Calculated properties

In0.75Al0.25P/In0.0625Ga0.9375As on GaAs(001) by HSE06 + spin-orbit coupling → band offset CBM(In<sub>0.0625</sub>Ga<sub>0.9375</sub>As) − CBM(In<sub>0.75</sub>Al<sub>0.25</sub>P) -0.278 eV, band offset VBM(In<sub>0.75</sub>Al<sub>0.25</sub>P) − VBM(In<sub>0.0625</sub>Ga<sub>0.9375</sub>As) -0.533 eV, theoretical energy gap of In<sub>0.75</sub>Al<sub>0.25</sub>P 2.002 eV, theoretical energy gap of In<sub>0.0625</sub>Ga<sub>0.9375</sub>As 1.191 eV
ZnSeTe (Te fraction 0.125)/MgSSe (Se fraction 0.5) heterojunction on ZnSe(001) by HSE06 + spin-orbit coupling → band offset CBM(MgS<sub>0.5</sub>Se<sub>0.5</sub>) − CBM(ZnSe<sub>0.875</sub>Te<sub>0.125</sub>) 0.437 eV, band offset VBM(ZnSe<sub>0.875</sub>Te<sub>0.125</sub>) − VBM(MgS<sub>0.5</sub>Se<sub>0.5</sub>) 1.293 eV, theoretical energy gap of ZnSe<sub>0.875</sub>Te<sub>0.125</sub> 2.071 eV, theoretical energy gap of MgS<sub>0.5</sub>Se<sub>0.5</sub> 3.801 eV
β-(In0.125Ga0.875)2O3/β-(In0.25Ga0.75)2O3 heterojunction on β-(In0.25Ga0.75)2O3(010) by a dielectric-dependent hybrid + spin-orbit coupling → band offset CBM(β-(In0.25Ga0.75)2O3) − CBM(β-(In0.125Ga0.875)2O3) -0.173 eV, theoretical energy gap of β-(In0.125Ga0.875)2O3 4.590 eV, theoretical energy gap of β-(In0.25Ga0.75)2O3 4.401 eV
GaSb/InAlAs (In fraction 0.8125) heterojunction on GaSb(110) by HSE06 + spin-orbit coupling → band offset CBM(In<sub>0.8125</sub>Al<sub>0.1875</sub>As) − CBM(GaSb) -0.775 eV, band offset VBM(GaSb) − VBM(In<sub>0.8125</sub>Al<sub>0.1875</sub>As) 0.661 eV, theoretical energy gap of GaSb 0.593 eV, theoretical energy gap of In<sub>0.8125</sub>Al<sub>0.1875</sub>As 0.479 eV
Hg0.3125Mg0.6875Se/Hg0.3125Cd0.6875S0.9375Te0.0625 on ZnSe0.25Te0.75(001) by HSE06 + spin-orbit coupling → band offset CBM(Hg<sub>0.3125</sub>Cd<sub>0.6875</sub>S<sub>0.9375</sub>Te<sub>0.0625</sub>) − CBM(Hg<sub>0.3125</sub>Mg<sub>0.6875</sub>Se) -0.536 eV, band offset VBM(Hg<sub>0.3125</sub>Mg<sub>0.6875</sub>Se) − VBM(Hg<sub>0.3125</sub>Cd<sub>0.6875</sub>S<sub>0.9375</sub>Te<sub>0.0625</sub>) -0.132 eV, theoretical energy gap of Hg<sub>0.3125</sub>Mg<sub>0.6875</sub>Se 1.916 eV, theoretical energy gap of Hg<sub>0.3125</sub>Cd<sub>0.6875</sub>S<sub>0.9375</sub>Te<sub>0.0625</sub> 1.248 eV
AlAs<sub>0.125</sub>P<sub>0.8125</sub>Sb<sub>0.0625</sub>/Ge heterojunction on GaAs(110) by HSE06 + spin-orbit coupling (remark: this method failed a lab check: barrier for electrons) → band offset CBM(Ge) − CBM(AlAs<sub>0.125</sub>P<sub>0.8125</sub>Sb<sub>0.0625</sub>) 0.223 eV
Cd0.375Mg0.625S0.25Se0.75/Zn0.75Mg0.25Se0.3125Te0.6875 on InP(001) by HSE06 + spin-orbit coupling → band offset CBM(Zn<sub>0.75</sub>Mg<sub>0.25</sub>Se<sub>0.3125</sub>Te<sub>0.6875</sub>) − CBM(Cd<sub>0.375</sub>Mg<sub>0.625</sub>S<sub>0.25</sub>Se<sub>0.75</sub>) 0.443 eV, band offset VBM(Cd<sub>0.375</sub>Mg<sub>0.625</sub>S<sub>0.25</sub>Se<sub>0.75</sub>) − VBM(Zn<sub>0.75</sub>Mg<sub>0.25</sub>Se<sub>0.3125</sub>Te<sub>0.6875</sub>) -1.174 eV, theoretical energy gap of Cd<sub>0.375</sub>Mg<sub>0.625</sub>S<sub>0.25</sub>Se<sub>0.75</sub> 2.695 eV, theoretical energy gap of Zn<sub>0.75</sub>Mg<sub>0.25</sub>Se<sub>0.3125</sub>Te<sub>0.6875</sub> 1.963 eV
InAs0.625P0.375/In0.8125Ga0.1875As on InAs(001) by HSE06 + spin-orbit coupling → band offset CBM(In<sub>0.8125</sub>Ga<sub>0.1875</sub>As) − CBM(InAs<sub>0.625</sub>P<sub>0.375</sub>) -0.151 eV, band offset VBM(InAs<sub>0.625</sub>P<sub>0.375</sub>) − VBM(In<sub>0.8125</sub>Ga<sub>0.1875</sub>As) -0.144 eV, theoretical energy gap of InAs<sub>0.625</sub>P<sub>0.375</sub> 0.558 eV, theoretical energy gap of In<sub>0.8125</sub>Ga<sub>0.1875</sub>As 0.262 eV
GaAsSb (Sb fraction 0.125)/AlAs heterojunction on GaAs(110) by HSE06 + spin-orbit coupling → band offset CBM(AlAs) − CBM(GaAs<sub>0.875</sub>Sb<sub>0.125</sub>) 0.087 eV, band offset VBM(GaAs<sub>0.875</sub>Sb<sub>0.125</sub>) − VBM(AlAs) 0.809 eV, theoretical energy gap of GaAs<sub>0.875</sub>Sb<sub>0.125</sub> 1.073 eV, theoretical energy gap of AlAs 1.969 eV
Ge/Si heterojunction on Si(110) by HSE06 + spin-orbit coupling → band offset CBM(Si) − CBM(Ge) -0.144 eV, band offset VBM(Ge) − VBM(Si) 1.094 eV, theoretical energy gap of Ge 0.173 eV, theoretical energy gap of Si 1.123 eV; vs expt.: the interface of Si with Ge: conduction band offset = 0.15 eV (Si's edge is the higher, 298 K, n-n heterojunction, Ge grown on cleaved Si, current-voltage), valence band offset = 0.4 eV (Ge's edge is the higher, (111) face, approximate, Ge deposited on Si(111) 7x7, photoemission)
In<sub>0.9375</sub>Al<sub>0.0625</sub>As<sub>0.5</sub>P<sub>0.5</sub>/InAsP (P fraction 0.625) heterojunction on InAs<sub>0.375</sub>P<sub>0.625</sub>(001) by HSE06 + spin-orbit coupling → band offset CBM(InAs<sub>0.375</sub>P<sub>0.625</sub>) − CBM(In<sub>0.9375</sub>Al<sub>0.0625</sub>As<sub>0.5</sub>P<sub>0.5</sub>) -0.028 eV, band offset VBM(In<sub>0.9375</sub>Al<sub>0.0625</sub>As<sub>0.5</sub>P<sub>0.5</sub>) − VBM(InAs<sub>0.375</sub>P<sub>0.625</sub>) 0.016 eV, theoretical energy gap of In<sub>0.9375</sub>Al<sub>0.0625</sub>As<sub>0.5</sub>P<sub>0.5</sub> 0.952 eV, theoretical energy gap of InAs<sub>0.375</sub>P<sub>0.625</sub> 0.940 eV
SiSn (Sn fraction 0.03125)/SiGe (Ge fraction 0.625) heterojunction on Si(110) by HSE06 + spin-orbit coupling → band offset CBM(Si<sub>0.375</sub>Ge<sub>0.625</sub>) − CBM(Si<sub>0.96875</sub>Sn<sub>0.03125</sub>) 0.154 eV, band offset VBM(Si<sub>0.96875</sub>Sn<sub>0.03125</sub>) − VBM(Si<sub>0.375</sub>Ge<sub>0.625</sub>) -0.527 eV, theoretical energy gap of Si<sub>0.96875</sub>Sn<sub>0.03125</sub> 0.948 eV, theoretical energy gap of Si<sub>0.375</sub>Ge<sub>0.625</sub> 0.575 eV
InGaAs (In fraction 0.0625)/InAlAs (In fraction 0.375) heterojunction on GaAs(001) by HSE06 + spin-orbit coupling → band offset CBM(In<sub>0.375</sub>Al<sub>0.625</sub>As) − CBM(In<sub>0.0625</sub>Ga<sub>0.9375</sub>As) 0.288 eV, band offset VBM(In<sub>0.0625</sub>Ga<sub>0.9375</sub>As) − VBM(In<sub>0.375</sub>Al<sub>0.625</sub>As) 0.235 eV, theoretical energy gap of In<sub>0.0625</sub>Ga<sub>0.9375</sub>As 1.191 eV, theoretical energy gap of In<sub>0.375</sub>Al<sub>0.625</sub>As 1.715 eV
Hg0.1875Mg0.8125Te/Cd0.875Mg0.125Te on Cd0.8125Mg0.1875Te(001) by HSE06 + spin-orbit coupling → band offset CBM(Cd<sub>0.875</sub>Mg<sub>0.125</sub>Te) − CBM(Hg<sub>0.1875</sub>Mg<sub>0.8125</sub>Te) -0.235 eV, band offset VBM(Hg<sub>0.1875</sub>Mg<sub>0.8125</sub>Te) − VBM(Cd<sub>0.875</sub>Mg<sub>0.125</sub>Te) -0.329 eV, theoretical energy gap of Hg<sub>0.1875</sub>Mg<sub>0.8125</sub>Te 2.021 eV, theoretical energy gap of Cd<sub>0.875</sub>Mg<sub>0.125</sub>Te 1.457 eV
MgTe/HgCdTe (Hg fraction 0.0625) heterojunction on Hg<sub>0.0625</sub>Cd<sub>0.9375</sub>Te(001) by HSE06 + spin-orbit coupling → band offset CBM(Hg<sub>0.0625</sub>Cd<sub>0.9375</sub>Te) − CBM(MgTe) -1.111 eV, band offset VBM(MgTe) − VBM(Hg<sub>0.0625</sub>Cd<sub>0.9375</sub>Te) -0.690 eV, theoretical energy gap of MgTe 2.935 eV, theoretical energy gap of Hg<sub>0.0625</sub>Cd<sub>0.9375</sub>Te 1.134 eV
PbHf<sub>0.25</sub>Ti<sub>0.75</sub>O<sub>3</sub>/Ba<sub>0.5</sub>Pb<sub>0.5</sub>SnO<sub>3</sub> heterojunction on KTaO<sub>3</sub>(001) by a dielectric-dependent hybrid + spin-orbit coupling (remark: this method failed a lab check: barrier for electrons) → band offset CBM(Ba<sub>0.5</sub>Pb<sub>0.5</sub>SnO<sub>3</sub>) − CBM(PbHf<sub>0.25</sub>Ti<sub>0.75</sub>O<sub>3</sub>) -0.059 eV